First-principles data

Si(111), with one H on each top Si atom, then modified (added HCl: 0.9 per nm²), recoil ejection of Cl from the surface, kick along the outward normal to the Cl atom, which has 1 Cl-Si bond to the surface and lies 0.15 Å below the highest atom, 1.15 nm² cell at 0 K by r²SCAN molecular dynamics (remark: this method missed its lab check on differences between elements' cohesive energies) => threshold recoil energy 4.77 eV, ratio of the threshold recoil energy to the frozen-atom removal energy 1.15